DFT results

formula	symmetry	functional	result
K$_2$CrO$_3$	#15	HSE06	theoretical least direct gap 3.53 eV
BaLu$_2$Si$_3$O$_{10}$	#11	r2SCAN	theoretical least direct gap 5.49 eV
C$_9$H$_{20}$O$_4$S$_2$	#2	HSE06	theoretical least direct gap 7.27 eV; theoretical band gap with spin-orbit coupling 7.25 eV
UB$_{12}$H$_{12}$	#159	HSE06	theoretical least direct gap 1.57 eV